| Crystal | Space group | Method | Remark | Result |
|---|---|---|---|---|
| P-4m2 HgCdTe2(001) [zincblende (100)] contacted by Fm-3m Cu(100) | - | r2SCAN+rVV10 with HSE06 band edges | this method failed a lab check: a barrier's change between two metals on one substrate | electron barrier height -0.258 eV; hole barrier height 0.691 eV |
| Fm-3m TiN(100)/P-4m2 CdZnTe2(001) [zincblende (100)] junction, coincidence cell 3 | - | r2SCAN+rVV10 | - | smallest cross-interface atomic separation 2.08 Å; interface dipole (ID) -1.25 eV |
| C2/m NbSb2(001) on F-43m YNiBi(110) | - | r2SCAN+rVV10 with HSE06 band edges | this method failed a lab check: a barrier's change between two metals on one substrate | electron barrier height 0.255 eV; hole barrier height -0.0359 eV |
| ZnTe(110) contacted by PdIn | - | r2SCAN with HSE06 band edges | this method failed a lab check: a barrier's change between two contacts on one III–V crystal; this method failed a lab check: a barrier's change between two nitrides or other such compounds on Si or Ge | electron barrier height 1.47 eV; hole barrier height 0.493 eV |
| vertical WS2/antimonene heterostructure of monolayers | - | r2SCAN+rVV10 with HSE06 band edges | - | conduction band step from antimonene to WS2 -0.375 eV |
| InAsP (62.5% P)/InAlP (81.25% In) heterojunction (substrate: InP(110)) | - | HSE06+SOC | - | conduction band step from InAs0.375P0.625 to In0.8125Al0.1875P 0.310 eV; valence band step from In0.8125Al0.1875P to InAs0.375P0.625 0.328 eV; calculated bandgap of InAs0.375P0.625 0.977 eV; calculated bandgap of In0.8125Al0.1875P 1.61 eV |
| R-3m PtCoO2(0001)/Pnma Ca2Sn(100) junction | - | r2SCAN+rVV10 | this method failed a lab check: work of separation | work of separation 4.11 J m⁻² |
| thortveitite-type Ca2As2O7 | C2/m | HSE06 with spin-orbit coupling where it matters, at 300 K | - | density of states effective mass of holes calculated with the HSE06 hybrid functional 5.83 m_0 |
| P4/nmm BaHCl(101)/Fd-3m Ge(110) junction, coincidence cell 2 | - | r2SCAN+rVV10 | - | work of separation 0.718 J m⁻²; smallest cross-interface atomic separation 1.55 Å; interface dipole (ID) -0.972 eV |
| I4/mmm In(001)/Pc Ag2ZnSiS4(010) junction | - | r2SCAN+rVV10 | - | smallest cross-interface atomic separation 2.70 Å; interface dipole (ID) -0.809 eV |
| Fm-3m Au(111)/P-3m1 CaMg2N2(0001) junction | - | r2SCAN+rVV10 | this method failed a lab check: work of separation | work of separation 1.35 J m⁻² |
| P42/mnm CoF2(101) on P63/mmc BaNiO3(10-10) | - | r2SCAN+rVV10 | - | work of separation 0.738 J m⁻²; smallest cross-interface atomic separation 2.12 Å; interface dipole (ID) 2.12 eV |